Within PET-MAD-S 1.6 (machine-learned potential), Pt₂GeSi [#51] is found to have a mean atomic volume of 15.4 Å^3/atom.

Within GGA-PBE, Zr₂Au [#139] is found to have a DOS within ~0.4 eV of EF of 0.689 states/eV per atom.